Calculated properties

crystal & space group & functional & calculated band gap [eV] \\
\hline
Th$_{2}$MgZnAs$_{2}$N$_{2}$ & P$\bar{4}$m2, #115 & r2SCAN & 1.39 \\
La3AsTe3 & Pnma & HSE06 & 0.58 \\
Sr2Bi2Se5 & P-3m1 & HSE06 with spin-orbit coupling & 0.59 \\
AgVTeO$_{5}$ & P2$_{1}$/c, #14 & HSE06 & 3.75 \\
Ba$_{2}$NiSn$_{3}$ & P$\bar{6}$2m, #189 & HSE06 & 0.00 \\
Be2GaAlSbAsTe2 & P21 & G0W0 with spin-orbit coupling & 1.92 \\
GaHf$_{2}$NTe$_{2}$ & P$\bar{3}$m1, #164 & r2SCAN & 0.00 \\
K3TaNb2O9 & Cmm2 & HSE06 & 3.09 \\